First-principles data

O vacancy with added H near the interface of amorphous Al<sub>2</sub>O<sub>3</sub> on ZnO(11-20), 0.5 Å into the a-Al<sub>2</sub>O<sub>3</sub> from interface 1 | TASK (remark: one site in one model; shallow levels aren't counted; the passivant doesn't stay bonded at the defect; its depth differs with its charge) | equilibrium trap charge state with the Fermi level at E<sub>v</sub> of ZnO: 3 e | equilibrium charge state with E<sub>F</sub> at the conduction band edge of ZnO: 1 e